Computed values

compound & space group & method & remark & energy of mixing ΔE$_{mix}$ (reference states: LaAuGe and YAuGe, both in space group P63/mmc) [meV/atom] \\
\hline
LaYAu2Ge2 & Imm2 & GGA-PBEsol & doubtful: the cell and its end members may not have kept one structure & 12.86 \\